ordered Zr0.25Ti0.75O2 (C222), (010) biaxial strain, ε = +1.6%
functional: HSE03
computed minimum direct band gap: 3.341 eV

Mg2PbS5Sn2 (I4/mmm), (001) biaxial strain, ε = -1%
functional: PBE
strain energy per atom: 1.871 meV/atom
mean biaxial stress (tension positive): -1.229 GPa